First-principles data

According to r2SCAN ΔSCF on r2SCAN+rVV10 geometries, a Ta atom (bonded to 5 Cl, and to O of the surface) of intact adsorbed TaCl5 on amorphous SiO2 with 4.1 Si-CH3 per nm² (coverage 0.69 per nm²) (remark: its lab check passed, but had no case like this; one small patch, and a learned potential made the glass; its calibration, in a metal, may not carry over; less sure for a transition metal in a compound) has a Ta 4f7/2 core ionization energy (relative to the vacuum level of the surface with no adsorbate, calibrated using one experimental peak) of 32.44 eV. At the one-shot HSE06 on r2SCAN+rVV10 orbitals and geometries level, a freestanding (111)-oriented ZrO<sub>2</sub> thin film 3 cation layers thick, cut from the ferroelectric orthorhombic Pca2_1 phase (bulk P along [001], H<sub>2</sub>O surface density of 4 per 46 Å² on each of the two faces) (remark: not checked against measurements; some molecules are loosely bound and turn easily; sensitive to the arrangement of H; the k-mesh can miss a band edge) shows an ionization energy at the positive polar face of 6.05 eV, an ionization energy of the negative polar surface of 6.55 eV, an electron affinity χ of the positively poled surface of 0.84 eV, an electron affinity χ of the negatively poled surface of 1.34 eV and a calculated band gap (counting any surface states) of 5.21 eV. According to rev-vdW-DF2, surface-bound SiF<sub>2</sub>CH<sub>3</sub> on (10-11)-oriented hexagonal MoSi<sub>2</sub> with silicon termination (remark: some starts fell apart, so it may be short-lived) has a shortest bond between an Si atom of the adsorbate and an Si atom of the surface of 2.38 Å, a C–H bond distance in the adsorbate of 1.10 Å, a C–Si bond distance in the adsorbate of 1.85 Å and a Si–F bond distance in the adsorbate of 1.61 Å. At the transition-state theory on r2SCAN+rVV10 with PBEsol's prefactor level, a single Ru adatom at an A step (with a square microfacet), with Bi in every third site of its edge, of Ru(0001) (remark: this method missed its lab check on barriers; the adatom is metastable, as it's lower once it enters or rearranges the surface; functionals disagree on its spin; the slab's magnetism may be an artefact; the added element's arrangement is assumed; the prefactor is assumed, and may be tenfold off) shows a step-down rate per path via exchange with a step-edge atom at 25 °C of 280000 s⁻¹, a step-down rate per path via exchange with a step-edge atom at 100 °C of 7.4e+06 s⁻¹, a step-down rate per path via exchange with a step-edge atom at 250 °C of 3e+08 s⁻¹ and a step-down rate per path via exchange with a step-edge atom at 400 °C of 2.4e+09 s⁻¹. At the r2SCAN+rVV10 level, the reaction NH2* + H* → NH3(g) (recombinative desorption) at two neighbouring top atoms (Ga-NH2 and Ga-H) on otherwise H-covered GaN(0001), strained by −1.5% in its plane (H on three top atoms in four, 1.02 nm² cell) (remark: the surface rearranged as it relaxed) shows a transition-state Bader charge of the reacting H atom of 0.12 e and a transition-state Bader charge of the reacting N atom of -1.21 e. According to optB88-vdW//rev-vdW-DF2, the reaction CH3C(CH)OH* → CH2C(CH)OH* + H* on Ni(111) (remark: not checked against measurements) has a reaction energy for separately adsorbed reactants and products of -0.02 eV. According to DFT-r2SCAN, H interstitial in amorphous In-Ga-Zn-O (In:Ga:Zn = 3:1:1) (-1 charge state, Ga–OH–In hydroxyl, d(Ga–O) = 1.87 Å, d(In–O) = 2.31 Å, d(H···O) = 1.61 Å to the next O) (remark: a learned potential made the glass; this method's wavenumbers just missed their lab check) has an O-H stretching frequency in the harmonic approximation of 2910 cm^-1, a length of the O–H bond of 1.007 Å and a q<sub>Bader</sub>(H) of 0.63 e. According to HSE06 ΔSCF on r2SCAN+rVV10 geometries, an F atom (in F5Mo; bonded to Mo; 4.0 Å above the adsorbate-free surface's top heavy atom) of reacted MoF6 (split into F5H2MoN (with NH2 from the slab, with no bond to the surface) and F (on Si)) on β-Si<sub>3</sub>N<sub>4</sub>(0001) surface with 6.0 NH<sub>2</sub> and 6.0 NH groups per nm² (coverage = 0.67/nm2) (remark: not checked against measurements; other products may be lower; less sure, as electrons probably drifted into a level that the hole pulls down; a charge-transfer final state, so the main line may lie higher) has a F 1s binding energy shift relative to F bonded to Mo in gas-phase MoF<sub>6</sub> of -4.72 eV. At the rev-vdW-DF2//r2SCAN+rVV10 level, the ligand transfer O* + COF2 → O-COF* + F*, which hands F to a top Mo atom (originally bonded to 6 O) on clean (010) facet of α-MoO<sub>3</sub> (cell area 1.29 nm²) (remark: not checked against measurements; the slab may be too thin) shows an adsorption energy of the unreacted molecule (negative = exothermic) of -0.18 eV, an energy of reaction, separated reactants to product of 0.27 eV and an energy change of reaction from isolated reactants to product, best site found of 0.08 eV. According to scalar-relativistic CCSD(T), an isolated system of one neutral calcium atom and one neutral molybdenum atom (lowest state found, classical two-body scattering using the repulsive portion of V(R), COM collision energy) (remark: not checked against measurements; less sure, as one determinant describes the pair poorly) has a momentum transfer cross-section σ<sub>mt</sub> at a collision energy of 100 eV of 3.99 Å², a momentum transfer cross-section σ<sub>mt</sub> at a collision energy of 300 eV of 2.45 Å², a momentum transfer cross-section σ<sub>mt</sub> at a collision energy of 1000 eV of 1.30 Å² and a momentum transfer cross-section σ<sub>mt</sub> at a collision energy of 3000 eV of 0.638 Å². At the DD-PBE0 level, O<sub>2</sub> as a molecular interstitial in a low-density model of amorphous InGaZnO<sub>4</sub> at 4.75 g/cm³ (at a void-edge site hosting molecular O<sub>2</sub> (S = 1) at q = 0, neither O coordinated to a metal, E<sub>F</sub> = E<sub>C</sub>, O<sub>2</sub> gas reference) (remark: a learned potential made the glass; not checked against measurements, and a related check on crystals missed; without dispersion; one site in one model) shows a defect formation energy, q = 0 of -0.02 eV, a defect formation energy, q = -1 of -1.56 eV and a defect formation energy, q = -2 of -2.22 eV. According to r2SCAN on HSE06 geometries, a N dopant on an O site complexed with an Al dopant on a Hf site in monoclinic hafnia in P2<sub>1</sub>/c (charge +1, spin 1/2, on the O site with 3 Hf at a mean 2.08 Å, about C1 symmetry, nucleus: Hf with 6 O at 2.06 to 2.24 Å and 1 N at 2.14 Å, 2.14 Å from the atom with the most spin) (remark: this charge is never the stable one; the isotropic part lacks core polarization) has an isotropic component of the ¹⁷⁷Hf hyperfine tensor of -14.7 MHz and a ¹⁷⁷Hf anisotropic hyperfine parameter b (A∥ = a + 2b) of -0.73 MHz. According to r2SCAN+rVV10//rev-vdW-DF2, the reaction cyclo[C(CHCH)CHCHCHCH]* + O* → cyclo[C(CHC)CHCHCHCH]* + OH* on Ir(111) (remark: the same calculation in rev-vdW-DF2 missed its lab check) has an E<sub>a</sub> relative to separately adsorbed reactants of 1.48 eV. At the PBE0-D3(BJ)//ωB97X-D3(BJ) level, the gas-phase dissociative ionization e⁻ + MoS → Mo⁺ + S + 2 e⁻ (remark: not checked against measurements) shows a thermochemical reaction threshold ΔE(0 K) of 10.87 eV. According to transition-state theory on r2SCAN+rVV10, the reaction Si2H6(g) → Si2H5* + H* (dissociative adsorption) at the two atoms of one dimer (bare Si and bare Si) on otherwise Cl-covered Si(001)-2×1 (2.36 nm² cell) (remark: this method missed its lab check on barriers) has a log10[k(800 °C)/s⁻¹], starting from the adsorbed state of 11.3 and a log10[k(1000 °C)/s⁻¹], starting from the adsorbed state of 11.5. According to rev-vdW-DF2//r2SCAN+rVV10, trimethoxy(propyl)silane adsorbed on clean Cu(111) surface (supercell area of 1.48 nm²) (remark: this method missed its lab check on desorption) has a non-dissociative adsorption energy (negative if bound) of -0.89 eV. According to DFT-HSE06, interstitial C near the interface of SiO<sub>2</sub> on the polar faces of 4H-SiC (2.1 Å into the amorphous SiO2 from interface 1, the Si face, (0001), of 4H-SiC against SiO2, bonded to 1 O at charge +2, bonded to 1 H + 1 O + 1 Si at charge -1) (remark: one site in one model; the defect moves or rebonds away from this site) has an integrated spin density in charge state +1 of 1 Bohr magnetons, a C–H bond length, the shortest bond of the C atom, in charge state +1 of 1.083 Å, a Q(C) from IAO analysis, charge state +1 of 0.16 e and a highest Hirshfeld atomic spin density, on C, q = +1 of 0.59 Bohr magnetons. According to rev-vdW-DF2, the SiClI<sub>3</sub>* → SiI<sub>3</sub>* + Cl* step on the Si-terminated RhSi(011) slab (MnP prototype, axes b < a < c) (remark: this method missed its lab check; the path may rise further; only an estimate, as no saddle converged; a reactant or product has no intact minimum) has an activation barrier relative to the adsorbed reactant of 0.07 eV and an E<sub>a</sub>,app (from the gas-phase reactant) of -0.88 eV. At the r2SCAN+rVV10 level, the reaction Ga(CF3COO)* + CF3COOH(g) → Ga(CF3COO)2* + H* (on O) at a top Ga atom (originally bonded to 3 O) on bare beta-Ga<sub>2</sub>O<sub>3</sub>(010) (cell area 1.37 nm²) (remark: not checked against measurements; a state may be metastable; the surface is metastable, as it has a lower form) shows a ligand-uptake reaction energy of -3.16 eV. At the DLPNO-CCSD(T)/CBS//B3LYP-D4 plus ωB97M-V/SMD solvation level, hydrolytic Si–N scission by the acid H<sub>3</sub>O⁺(aq) in a Si(NHSiH<sub>3</sub>)<sub>2</sub>F-NHSiH<sub>3</sub> cluster representing silicon nitride (explicit solvation by 3 further H2O, 1 mol dm⁻³ etchant, by an associative mechanism) (remark: this method missed its lab check) shows a Gibbs free energy of the reactant complex relative to the separated reactants at 25 °C of 37.5 kJ mol⁻¹, a relative Gibbs energy of TS1 (Si-O formation, 25 °C, separated reactants taken as zero) of 46.7 kJ mol⁻¹, a ΔG of the first intermediate (adduct) vs. separated reactants at 25 °C of 26.4 kJ mol⁻¹, a G<sub>rel</sub> of the 2nd TS (H transfer, 25 °C, reference: reactants at infinite separation) of 47.8 kJ mol⁻¹, a free energy of intermediate 2 (an adduct) with respect to the isolated reactants at 25 °C of 27.8 kJ mol⁻¹ and a relative Gibbs energy of the third transition state (hydrogen transfer, 25 °C, separated reactants = 0) of 41.1 kJ mol⁻¹. At the RPBE + a Boltzmann size-effect model level, ε-Au<sub>3</sub>In (orientation-averaged, single crystal, totally diffuse boundaries (p = 0), setting with a < b) (remark: not checked against measurements; its bulk resistivity comes from a calculation that missed its lab check) shows a thin-film resistivity at 295 K and 5 nm thickness of 23.3 μΩ·cm, a thin-film resistivity at 295 K and 10 nm thickness of 18.5 μΩ·cm, a thin-film resistivity at 295 K and 20 nm thickness of 16.0 μΩ·cm and a thin-film resistivity at 295 K and 50 nm thickness of 14.6 μΩ·cm. At the transition-state theory on ωB97M(2)//PBE0-D3(BJ) level, the gas-phase reaction B(NEtMe)3 → B(NHMe)(NEtMe)2 + C2H4 (remark: not checked against measurements) shows a log10(k∞/s⁻¹) at 200 °C of -18.8, a log10(k∞/s⁻¹) at 300 °C of -13.1 and a log10(k∞/s⁻¹) at 400 °C of -9.1. According to ωB97X-D3(BJ), the reactant complex of the gas-phase protolysis WF6 + (CH3)2NNH2 → W(CH3N(CH3)NH)F5 + HF (singlet) has a d(H–F) for the bond formed by the reaction of 2.08 Å and a Mayer bond index of the H-F bond that the reaction creates of 0.00. At the RPBE level, Mo self-diffusion along the coincidence interface of Mo(110) with bcc Ta(110) (9:8 interface supercell, azimuthal rotation 19.5°, misfit strain of 1.1% and 1.1% taken up by Ta) (remark: the same calculation in r2SCAN missed its lab check; an idealized interface; metastable, as the host can rebuild around the defect; an atom of the conductor has entered the other material) shows an activation energy for diffusion along [-111] (including any defect formation energy) of 4.28 eV and an activation energy for diffusion along [1-12] (including any defect formation energy) of 4.28 eV. At the r2SCAN+rVV10 level, P21/c Hf<sub>0.5</sub>Zr<sub>0.5</sub>O<sub>2</sub> with 6.25% of the cations replaced by Si (epitaxial constraint: polar phase (001), biaxial strain -2%, orientation of lowest energy for this phase, 1 SQS, Hf<sub>15</sub>Zr<sub>15</sub>Si<sub>2</sub>O<sub>64</sub>) (remark: the monoclinic phase is strongly distorted) shows an effective coordination number of silicon of 4.7, a mean bond length around Si of 1.734 Å, an effective coordination number of hafnium of 6.4, a mean bond length around Hf of 2.108 Å, an effective coordination number of zirconium of 6.4 and a mean bond length around Zr of 2.119 Å. According to r2SCAN+rVV10//rev-vdW-DF2, the reaction 5 AlH3(N(CH3)3)(g) + TiF4(g) → Al3Ti(s) + 2 AlHF2(g) + 5 N(CH3)3(g) + 13/2 H2(g) (remark: this method missed its lab check, putting depositions too far uphill) has an electronic reaction energy ΔE<sub>r</sub> of 0.00 eV, a reaction free energy at 200 °C with each gas at 1 bar of -4.73 eV, a reaction free energy at 300 °C with each gas at 1 bar of -5.64 eV and a reaction free energy at 400 °C with each gas at 1 bar of -6.56 eV. According to DFT-PBEsol, a Mo interstitial defect in 4H-silicon carbide (most stable configuration on the diffusion path) (remark: a rival form or path lies close; not checked against measurements) has a V<sub>rel</sub> (q = +1, E<sub>F</sub> = VBM) of 14.3 Å^3 and a relaxation volume in charge state +1 with the Fermi level at the conduction band minimum of 14.5 Å^3. According to PBE0-D3(BJ)/SMD//B3LYP-D4, the aqueous cleavage of the Si-C bond of Si(OH)3-CH2OH (a cluster model of a low-k film, as made or after a plasma) by acid hydrolysis with H3O⁺ (3 further explicit waters, etchant at 1 mol/L, dissociative path) (remark: this method missed its lab check; probably too high, as the hydronium must stay beside the bond) has a Gibbs free energy of the reactant complex relative to the separated reactants at 25 °C of 19.0 kJ mol⁻¹, a Gibbs energy of the first transition state relative to the separated reactants (Si-C breaks and H transfer, 25 °C) of 177.0 kJ/mol, a ΔG(separated reactants → intermediate) for bond cleavage without replacement at 25 °C of 108.8 kJ mol⁻¹ and a relative Gibbs energy of the post-reaction complex (25 °C, separated reactants as zero) of -85.0 kJ mol⁻¹. According to rev-vdW-DF2, Si<sub>2</sub>H<sub>6</sub> adsorbed on the Rh(111) surface with 1.9 preadsorbed acetylacetonate ligands per nm² (1.57 nm² cell, acac: acetylacetonate) (remark: this method missed its lab check on clean surfaces; an adsorbed state may be short-lived; only a state on top of the layer, and a chemisorbed one may have been missed; it may split as it lands) has an E<sub>ads</sub> (negative if bound) of -0.27 eV. According to HSE06 on r2SCAN geometries, an In atom (neighbours O at 2.05, 2.05 and 2.13 Å; nearest metal Zn at 3.32 Å; 1.98 Å from the defect) with the most spin in its sphere at an O vacancy (charge +1; the missing O was bonded to 2 In and 2 Zn; nearest metals In at 2.0 Å, Zn at 2.1 Å, In at 2.2 Å, Zn at 2.6 Å and Ga at 3.6 Å) in a-In–Ga–Zn–O with cation ratio In:Ga:Zn = 5:1:6 (remark: not checked against measurements; a learned potential made the glass; this method's Ga and In couplings were 30 to 70% too small in two measured radicals; the isotropic part lacks core polarization; this form is never the stable one in HSE06) has an isotropic hyperfine constant A<sub>iso</sub> of ¹¹⁵In of 4165 MHz, a principal value of A(¹¹⁵In) with the smallest magnitude of 4050 MHz, a principal value of A(¹¹⁵In) with the second-largest magnitude of 4053 MHz and an A<sub>max</sub>(¹¹⁵In) (hyperfine principal value of largest magnitude) of 4393 MHz. According to DFT-PBEsol, rock-salt MgO with 2 Be for Mg in 16 formula units (one quasi-random cell, (001) film clamped to the lattice of NbN, space group P1) (remark: not checked against measurements) has a minimum Γ-point optical phonon wavenumber (32-atom cell, without LO/TO splitting) of 148 cm^-1 and a highest zone-centre optical phonon frequency in the 32-atom cell without LO-TO splitting of 871 cm^-1. At the r2SCAN+rVV10 level, antipolar Pbca ZrO<sub>2</sub> co-doped with 3.12% Ga and 3.12% Sc on the cation sublattice and charge-compensated by 1.56% vacancies on the O sublattice (0 GPa, Zr<sub>30</sub>GaScO<sub>63</sub> quasirandom supercell, single configuration) (remark: not checked against measurements) shows an energy referenced to the polar Pca21 structure of -7.4 meV per formula unit.